Computed values

With PBEsol, we obtain for vanadium monoselenide (Cmcm) a unit cell dimension a of 3.785 Å, a unit-cell parameter b of 5.970 Å, a cell parameter along the c axis of 5.942 Å, a calculated density of 6.425 g/cm³ and a mean nearest-neighbour distance of 2.555 Å.